With DFT-PBEsol, we obtain for tetragonal NbTaMgO6 (P-421m) ((100)-plane biaxial strain: +1.5%) a directionally averaged hole effective mass (harmonic mean) of 2.038 m_0, an E(ε) − E(0) of 4.445 meV/atom and an avg. in-plane stress (+ = tension) of 4.151 GPa. Calculations on triclinic Zn4SiGe3N8 (P1) with PBE+D3(BJ) yield a directionally averaged hole effective mass (harmonic mean) of 1.231 m_0. With mBJ, we obtain for rhombohedral Hf3Si3N8 (R3) a directionally averaged hole effective mass (harmonic mean) of 2.093 m_0. Calculations on orthorhombic germanium selenide (-4.5% strain along [001], no Poisson relaxation) with rev-vdW-DF2 (remark: doubtful: the gap is so narrow that the bands may be inverted) yield a directionally averaged hole effective mass (harmonic mean) of 0.237 m_0.